DFT results

According to r2SCAN meta-GGA, Co3 Cs2 F12 Rh1 (C2/m) has a Curie point of 44 K, a T$_{MFA}$ of 78 K, a Weiss temperature of -68 K, a magnon energy bandwidth of 21 meV, a spin-wave stiffness coefficient of 111 meV Å² and an exchange stiffness of 0.50 pJ/m. At the r2SCAN meta-GGA level, Hf3Mn3Ge2Si (P-62m) shows a Curie point of 623 K, a T$_{MFA}$ of 854 K, a Weiss temperature of 854 K, a magnon energy bandwidth of 316 meV, a spin-wave stiffness coefficient of 662 meV Å² and an exchange stiffness of 15 pJ/m. According to r²SCAN+U, Eu1 F6 Th1 (Cmme) has a Curie point of 0.28 K, a T$_{MFA}$ of 1.0 K, a Weiss temperature of 1.0 K and a magnon energy bandwidth of 0.15 meV. At the r2SCAN meta-GGA level, Br8 V3 (R-3m) shows a Curie point of 76 K, a T$_{MFA}$ of 111 K, a Weiss temperature of 111 K, a magnon energy bandwidth of 38 meV, a spin-wave stiffness coefficient of 81 meV Å² and an exchange stiffness of 0.78 pJ/m.